Simulation summary

Zn3In2F8 (C2/m); the RPA on parting layers (on PBEsol's orbitals, with r2SCAN+rVV10's spacing and relaxation); exfoliation energy by the RPA 6.8 meV/Å²
Sc-Os-Zn compound Sc2OsZn (Fm-3m), (311) slab; r2SCAN+rVV10; surface energy 2.0 J/m2
ordered MgSe0.75S0.25 (R3m), Si interstitial (Si_i); the study of a defect (r2SCAN+rVV10, against HSE06's band edges); defect's formation energy in mid-gap, under the growth that favours it 3.74 eV; interstitial's formation energy in mid-gap, from its element 3.74 eV
SrLaNi8B2 (P6/mmm); DFT (PBEsol); formation energy -0.3 eV/atom
molybdenum zinc gallium nitride Mo3Zn2GaN (Fd-3m); r2SCAN meta-GGA; volume 13 Å³/atom
ordered ZnSiSb0.5As1.5 (C2), vanadium-on-Si substitution; the study of a defect (r2SCAN, against HSE06's band edges); defect's formation energy in mid-gap, under the growth that favours it 1.68 eV; defect's formation energy in mid-gap on its cheapest site, under the growth that favours it 1.68 eV
Cr-Pd compound CrPd8 (I4/mmm); r2SCAN meta-GGA; bulk modulus 178 GPa
ZnGa2SiAs4 (I-42m), gap: HSE06, wavelength: 589, thickness: 500; r2SCAN with independent particles and HSE06's gap, where absorption reaches 1 per μm; photon energy at which absorption reaches 1 per μm 1.78 eV
Nd-Au-Bi compound Nd3Au3Bi4 (I-43d); r2SCAN+rVV10, without spin-orbit coupling, averaged at 300 K, over all directions; mean hole mass 1.19 mₑ
2H-CuYO2; the study of doping limits (r2SCAN, against HSE06's band edges); p-type doping limit above the valence-band top -0.03 eV
Li2GeOS2 (Cmc2_1); HSE06 hybrid DFT; calculated band gap 4.0 eV
potassium bismuth oxide KBiO2 (C2/c), (10-1) slab; r2SCAN+rVV10; semilocal ionisation energy 5.62 eV; semilocal electron affinity 3.59 eV